Computed values

Task: estimate the r2SCAN ΔSCF on HSE06 geometries result for an N atom (bonded to 1 H at 1.02 Å, 1 Si at 1.71 Å and 1 Ga at 1.89 Å; 3.9 Å from the defect's centre; 1.2 Å into the amorphous Si3N4 from the interface at the metal face (0001) of Al0.25Ga0.75N) at interstitial H (charge -1; 0.9 Å into the amorphous Si3N4 from the interface at the metal face (0001) of Al0.25Ga0.75N) in a stack of Si3N4 on polar-face Al0.25Ga0.75N (remark: atoms' shifts narrowly missed their lab check; one small model of the interface; a bond of the stack has broken).
Answer: core-level N 1s binding-energy shift (relative to the same atom without the defect) -2.88 eV

Q: What does HSE06 ΔSCF on r2SCAN+rVV10 geometries give for an N atom (bonded to 2 C and In; accepting an H bond from O) of intact adsorbed In(NMe2)3 on amorphous InGaZnO4 with 6.9 OH per nm² (coverage 0.86 per nm²) (remark: not checked against measurements; one small patch, and a learned potential made the glass; the surface is metastable, as it has a lower form)?
A: The core-level N 1s binding-energy shift (relative to N bonded to 2 C and In in gaseous In(NMe2)3) is 0.33 eV.

Task: estimate the PBEsol ΔSCF on HSE06 geometries result for an N atom (bonded to 1 H at 1.03 Å and 3 Si at 1.79 to 2.00 Å; bonded to the added H; 0.2 Å into the amorphous Si3N4 from the interface) at interstitial H (charge +1; 0.4 Å into the Si from the interface) in a stack of Si3N4-covered Si(001) (remark: atoms' shifts narrowly missed their lab check; one small model of the interface).
Answer: core-level N 1s binding-energy shift (relative to the same atom without the defect) 2.07 eV, initial-state part of the N 1s shift (relative to the same atom without the defect) 2.02 eV and final-state (screening) part of the N 1s shift (relative to the same atom without the defect) 0.05 eV

Q: What does HSE06 ΔSCF on r2SCAN geometries give for the nickel interstitial in wurtzite gallium nitride (P6_3mc) (charge 0, atom: N with 4 Ga at 1.87 to 1.96 Å, 3.5 Å from the defect) (remark: such values missed their lab check)?
A: The core-level N 1s binding-energy shift (relative to the perfect crystal) is 0.18 eV.

Q: What does HSE06 ΔSCF on r2SCAN+rVV10 geometries give for an N atom (in C4H12HfN2; bonded to 2 C and Hf, and to Hf of the surface) of the adsorbed product of the step O-H* + O-Hf(NMe2)3* → (O)2Hf(NMe2)2* + HNMe2 (earlier: Hf(NMe2)4 binds at O-H and loses NMe2 as HNMe2) on amorphous HfO2 surface at a coverage of 6.7 OH per nm² (θ = 0.84 nm⁻²) (remark: not checked against measurements; one small patch, and a learned potential made the glass; the product may have lower forms)?
A: The core-level N 1s binding-energy shift (relative to N bonded to 2 C and Hf in gaseous Hf(NMe2)4) is -0.66 eV.

Q: What does RPBE ΔSCF on r2SCAN+rVV10 geometries give for an N atom (in a molecule with no bond to the surface; bonded to 2 H and C) of intact adsorbed aniline on H/Ru(0001) (1 ML, fcc hollow) (θ = 0.99 nm⁻²) (remark: not checked against measurements)?
A: The core-level N 1s binding-energy shift (relative to N bonded to 2 H and C in gaseous aniline, after adding the adsorbate-free surface's work function) is -1.34 eV.

Task: estimate the PBEsol ΔSCF on r2SCAN geometries result for a pair made of a substitutional nitrogen dopant and a substitutional bismuth dopant in diamond-cubic germanium (at the measured lattice, charge 0, atom: N with 3 Ge at 1.95 to 1.96 Å, part of the defect) (remark: such values missed their lab check; one k-point can split like atoms by about 0.3 eV; less sure, as charge may have moved towards the hole).
Answer: core-level N 1s binding-energy shift (relative to N on Ge's site at charge -1) 0.25 eV

Q: What does HSE06 ΔSCF on r2SCAN geometries give for a pair made of the hydrogen interstitial and a calcium atom occupying an aluminum lattice site in w-aluminum nitride (charge 0, atom: N with 1 H at 1.02 Å, 3 Al at 1.93 to 1.94 Å and 1 Ca at 2.23 Å, 1.0 Å from the defect) (remark: such values missed their lab check)?
A: The core-level N 1s binding-energy shift (relative to the perfect crystal) is 1.30 eV.